Computed values

With rev-vdW-DF2, we obtain for ordered SnBiTe1.5Se1.5 (Pm, no. 6) (superlattice, 1/1 stacking) an atomic volume of 30 Å³/atom.

With PET-OMat-S (machine-learned potential), we obtain for Zr4CuAs (P4/mcc, no. 124) an atomic volume of 20 Å³/atom.

Calculations on MoNi (Pmma) with SevenNet-0 (machine-learned potential) yield an atomic volume of 13 Å³/atom.

Calculations on Hf4GaSn (Pbcm, no. 57) (superlattice, 2/2 stacking) with r²SCAN yield an atomic volume of 21 Å³/atom.